crystal	symmetry	case	theory	remark	result
vapor-phase conversion of NbBr5 and AlH3 into NbHBr4 and AlH2Br by exchange of ligands	-	-	transition-state theory with Eckart tunneling on ωB97M-V//ωB97X-D3(BJ)	not checked against measurements; in ωB97M-V at 300 °C it's limited by collisions, so only an upper bound; overstated, as the saddle lies below the reactants	log10 of the bimolecular rate constant in cm³/(molecule·s) at 100 °C (high-pressure limit) -9.4; log10 of the bimolecular rate constant in cm³/(molecule·s) at 200 °C (high-pressure limit) -9.3; log10 of the bimolecular rate constant in cm³/(molecule·s) at 300 °C (high-pressure limit) -9.3; log10 of the bimolecular rate constant in cm³/(molecule·s) at 400 °C (high-pressure limit) -9.3
gas-phase abstraction reaction of O atoms with SiH(CH3)3 to give SiH(CH2)(CH3)2 and OH	-	-	transition-state theory with Eckart tunneling on r²SCAN-D4//ωB97X-D3(BJ)	-	log10 of the bimolecular rate constant in cm³/(molecule·s) at 100 °C (high-pressure limit) -9.4; log10 of the bimolecular rate constant in cm³/(molecule·s) at 200 °C (high-pressure limit) -9.7; log10 of the bimolecular rate constant in cm³/(molecule·s) at 300 °C (high-pressure limit) -9.9; log10 of the bimolecular rate constant in cm³/(molecule·s) at 400 °C (high-pressure limit) -10.1
Pca2₁ Hf0.5Zr0.5O2 with 3.12% Mg on cation sites, compensated by vacancies on 1.56% of O sites	-	film orientation (111), biaxial strain 0%, one Zr16Hf15MgO63 SQS, switching path: uniform, polar ↔ spacer layer swap	GGA-PBEsol	the same calculation in r2SCAN+rVV10 missed its lab check; real films switch at far lower fields	forward intrinsic coercive field (maximum-slope estimate from the switching path) 11.5 MV/cm; intrinsic coercive field from max. dE/dP along the path, backward switching 10.1 MV/cm
the reaction CH3NCH2* → CH2NCH2* + H* on Cu(111)	-	-	non-spin-polarized r²SCAN+rVV10//rev-vdW-DF2 in VASP	the same calculation in rev-vdW-DF2 missed its lab check; these minima needn't be the lowest	forward activation energy from the local minimum immediately preceding the transition state 0.977 eV; barrier of the reverse reaction from the nearest minimum on the product side of the transition state 0.549 eV
hexagonal BaSi2	#191	r2SCAN-relaxed structure	LAK + Boltzmann transport with a constant mean free path	not checked against measurements; the lattice has imaginary phonons at 295 K in one or more functionals	Δρ⊥/ρ0 (orbital, averaged over three axes, Bλ = 100 T·nm) 1.2 %; Δρ⊥/ρ0 (orbital, averaged over three axes, Bλ = 1000 T·nm) 46 %; three-axis-averaged longitudinal orbital magnetoresistance at Bλ = 100 T·nm 0.84 %; three-axis-averaged longitudinal orbital magnetoresistance at Bλ = 1000 T·nm 27 %
Si in place of one Ni atom 3.8 Å below the Si-terminated NiSi2(111) surface	-	-	BEEF-vdW on rescaled rev-vdW-DF2 geometries	the same calculation in rev-vdW-DF2 missed its lab check on pure metals	Si-on-Ni substitutional formation energy E_form with chemical potentials from the elemental solids (Ni ferromagnetic) 2.83 eV
clean Ru(0001)	-	reaction Mo(PhEt)2 → C16H19Mo* + H* (by C-H scission; Mo(PhEt)2 = bis(ethylbenzene)molybdenum), in-plane cell area 1.01 nm², pressure of the gas 10 Pa	transition-state theory on r²SCAN+rVV10	this method missed its lab check on sticking probabilities; a structure isn't fully relaxed; crowded by its periodic images; the adsorbed molecule has a nearly broken bond	log10(net TOF / s⁻¹) at 150 °C, without competing reactions 4.2; log10(net TOF / s⁻¹) at 250 °C, without competing reactions 4.1; log10(net TOF / s⁻¹) at 350 °C, without competing reactions 4.1; log10(net TOF / s⁻¹) at 450 °C, without competing reactions 4.0
gas-phase reaction Si(nPr)4 → Si(nPr)3 + nPr	-	-	a collision-limit estimate on PBE0-D3(BJ)	not checked against measurements	upper limit of log10 k∞ (k∞ in s⁻¹) at 200 °C -17.8; upper limit of log10 k∞ (k∞ in s⁻¹) at 300 °C -10.9; upper limit of log10 k∞ (k∞ in s⁻¹) at 400 °C -6.1
NbCl4 + SiCl4 abstraction channel of the gas-phase NbCl5 + SiCl3 reaction	-	-	ωB97X-D3(BJ)	-	distance between the Nb and Cl atoms of the reacting bond in the first reactant 2.30 angstrom; first-reactant Mayer bond order for the Nb–Cl bond that undergoes reaction 1.13; q_Hirshfeld(Nb) in the first reactant 0.74 e
splitting of the SiH2-Si bond by H2O at a (100)-type edge atom of a water-solvated ten-atom silicon cage with dangling bonds saturated by hydrogen	-	direct mechanism in pure water, no adduct, 3 extra explicit H2O	B3LYP-D4/C-PCM	this method missed its lab check; rough, as its top isn't a saddle	free energy rise between the two structures that determine the ωB97M-V barrier (25 °C) 143.1 kJ/mol
one Ni atom on free-standing graphene with a six-atom hole (one ring) whose 6 rim atoms each carry one H	-	-	HSE06+rVV10 on r²SCAN+rVV10 geometries	the same calculation in r2SCAN+rVV10 missed its lab check	binding strength at the deepest site, measured from the isolated atom (positive if bound) 0.74 eV; saddle-point energy for permeation relative to the free atom 0.03 eV; energy of the lowest-energy site referenced to the adatom on the pristine sheet -0.18 eV; relative energy of the pass-through transition state (zero: adatom on pristine sheet) 0.60 eV
amorphous In-Ga-O (In:Ga = 2:1) containing one interstitial O2 molecule	-	-	HSE06	a learned potential made the glass; not checked against measurements, and a related check on crystals missed	standard deviation over sites beside voids of the effective correlation energy U 0.52 eV
α-cristobalite SiO2(101) with 4.9 single silanols per nm²	-	Hf atom (in C3H10HfNO2; bonded to 2 O and N, and to 2 O of the surface) of the adsorbed product of the step O-Hf(NEtMe)2(OH)* + H2O → O-Hf(NEtMe)(OH)2* + HNEtMe (earlier: Hf(NEtMe)4 binds at O-H and loses NEtMe as HNEtMe, then H2O replaces the grafted group's NEtMe with OH, releasing HNEtMe), coverage 0.61 per nm²	HSE06 ΔSCF on r²SCAN+rVV10 geometries	its lab check passed, but had no case like this; its calibration, in a metal, may not carry over; the product may have lower forms; less sure for a transition metal in a compound	Hf 4f7/2 core-level binding energy (CLBE, from the surface's pre-adsorption vacuum level, aligned to one measured peak) 22.17 eV
gaseous Ni(iPr-fmd)2	-	iPr-fmd: N,N'-diisopropylformamidinato	r²SCAN-D4//PBE0-D3(BJ)	a ground state's spin is unsure	energy of the triplet relative to the singlet 18.7 kJ/mol
H2F3⁻-mediated Si–O bond scission in the SiO2 model cluster Si(OH)2F-OSi(OH)3 in water	-	explicit solvation by 3 further H2O, 1 mol dm⁻³ etchant, associative mechanism as an alternative to the lowest route found	r²SCAN-D4/SMD//B3LYP-D4	this method missed its lab check	ΔG‡ at 25 °C (maximum rise in G from the reactants or any prior minimum) 32.2 kJ/mol
Mg-doped wurtzite ZnO with Mg on 50% of cation sites	-	(0001) film, +3% biaxial strain, Zn24Mg24O48 SQS cell, homogeneous polarization switching via the h-BN-like structure	GGA-PBEsol	-	spontaneous polarization Ps (half the switched charge along c) 64.3 μC/cm2